CaAl2O4 in P21, (10-1) surface, against: SiC; HSE06, as a correction to r2SCAN; ionisation energy calculated with HSE06: 8.52 eV; electron affinity χ calculated with HSE06: 2.51 eV
LiNaTe(010) in Pnma, no. 62; HSE06, as a correction to r2SCAN+rVV10; ionisation energy calculated with HSE06: 4.98 eV; electron affinity χ calculated with HSE06: 1.52 eV